Calculated properties

Formula	Case	Functional	Mean polar displacement of the anions from their fluorite sites [Å]
polar orthorhombic (Pca21) Hf0.5Zr0.5O2	(011) film at -1% biaxial strain, one quasi-random Hf16Zr16O64 cell	r²SCAN+rVV10	0.292
polar orthorhombic (Pca21) Hf0.5Zr0.5O2 with La on 6.25% of the cation sites, compensating vacancies on 1.56% of the O sites and uncompensated vacancies on 3.12% of the O sites	stress-free, one quasi-random Hf15Zr15La2O61 cell	r²SCAN+rVV10	0.286
La-doped polar orthorhombic HfO2 (Pca2₁) with La on 6.25% of cation sites and charge-compensating vacancies on 1.56% of O sites	(001) film, ε_xx = ε_yy = -2%, single SQS cell (Hf30La2O63)	r²SCAN+rVV10	0.293
Sc-doped polar orthorhombic HfO2 (Pca2₁) with Sc on 12.5% of cation sites and charge-compensating vacancies on 3.12% of O sites	(111) film, ε_xx = ε_yy = 0%, single SQS cell (Hf28Sc4O62)	r²SCAN+rVV10	0.242